Simulation summary

We ran RPBE on rescaled rev-vdW-DF2 geometries on N migration toward the interior of NiSi at its Ni/Si-terminated (010) facet (axes b < a < c, 1.7 N atoms/nm², from its most stable site up to 2.15 Å deep to that 2.15 to 4.3 Å deep) (remark: not checked against measurements; a host atom moved far off its site; metastable, as a structure with a displaced host atom lies lower; the saddle leads to a state with a displaced host atom; not the effective barrier, as the route passes a lower minimum that would trap the atom) and found that its energy of the saddle point relative to the starting site, without zero-point energy is 0.88 eV.
We ran rev-vdW-DF2 on inward diffusion of F at the Si-terminated hexagonal MoSi2(10-11) surface (the most weakly bound atom of an adsorbed layer of 5.6 F atoms/nm² (4 per cell), with the others left on the surface, from its most stable site up to 2.15 Å deep to that 2.15 to 4.3 Å deep) (remark: not checked against measurements; metastable, as a structure with a displaced host atom lies lower; the saddle leads to a state with a displaced host atom; not the effective barrier, as the route passes a lower minimum that would trap the atom) and found that its energy of the saddle point relative to the starting site, without zero-point energy is 0.40 eV.